When the (3 1 -1) facet of ZrHf2O6 [P21/c] (against: InP) is calculated with HSE06, as a correction to r2SCAN, the ionisation energy calculated with HSE06 is 7.89 eV and the depth of the HSE06 conduction band minimum below the vacuum level is 2.49 eV.

When Cu8NiCo3 [P-3m1] is calculated with DFT-r2SCAN, the volume per atom is 11.3 Å^3/atom.

When the (0001) facet of distrontium nitride (Sr2N) [R-3m] is calculated with DFT-r2SCAN, the work function φ is 3.32 eV.

We ran DFT-HSE06 on AlBeMgAgTe4 [P3m1] and found that its HSE06 hole complexity factor is 1.6, its m_h* in the lightest direction (HSE06) is 0.37 m₀, its HSE06 hole effective mass along the heaviest direction is 27.28 m₀, its minimum same-k energy spacing between the topmost valence band and the next near the valence band maximum in HSE06 is 0.43 eV, its assured HSE06 complexity factor for holes is 1.6 and its assured hole DOS mass m_dh calculated with the HSE06 hybrid functional is 0.75 m₀.

When ReTaO6 [R3] is calculated with DFT-r2SCAN, the formation energy from the elements is -2.26 eV per atom.

When Ta2Sc3S10 [C2/m] is calculated with r2SCAN+D4, the shear modulus of elasticity is 20 GPa and the elastic modulus (E) is 51 GPa.

We ran DFT-r2SCAN on InAs3O9 [Pna21] and found that its STH binding energy is 1.01 eV and its ε_STH − ε_VBM is 2.39 eV.

When AlCdMgLiTe4 [I-4] is calculated with HSE06+D3, the formation energy from the elements is -0.76 eV per atom.

We ran DFT-HSE06 on MoWTeSe3 [P3m1] and found that its formation energy from the elements is -0.54 eV per atom.

We ran r2SCAN+U on Ni3CuBi7AsO24 [Cmme] and found that its calculated density is 8.14 g/cm3, its formation energy with respect to competing phases is 58 meV/atom and its density of states at the Fermi level is 0.06 per eV per atom.

When Na2C13(BH4) [P3] is calculated with DFT-HSE06, the calculated E_gap is 0.00 eV.

We ran DFT-r2SCAN on BaTi15C12O6 [C2/m] and found that its calculated density is 4.58 g/cm3, its formation energy with respect to competing phases is 166 meV/atom, its cohesive energy per atom is 6.84 eV per atom and its density of states at the Fermi level is 0.20 per eV per atom.

We ran DFT-r2SCAN on CsSrDySe3 [P21/c] and found that its formation energy from the elements is -2.10 eV per atom.

We ran DFT-r2SCAN on the (114) surface of ZrSiSb [I4/mmm] and found that its surface energy per unit area is 1.08 J m-2.

We ran DFT-r2SCAN on RhLa [Cmcm] and found that its formation energy from the elements is -0.77 eV per atom. Measurements on it find a formation enthalpy of -113 kJ/mol, or -0.584 eV/atom (298 K, high temperature calorimetry).

When PbLiB5O10 [P21/c] is calculated with DFT-HSE06, the calculated E_gap is 1.81 eV.